Q: What does HSE06 ΔSCF on r²SCAN geometries give for a Zn atom (neighbours O at 1.90, 1.91, 1.92 and 2.21 Å; nearest metal Zn at 2.91 Å) in low-density amorphous InGaZnO4 (4.75 g/cm³) (quenched structure 2, no defects) (remark: not checked against measurements; a learned potential made the glass)?
A: The core-level Zn 2p binding-energy shift (relative to its element's mean in the defect-free film) is -0.24 eV.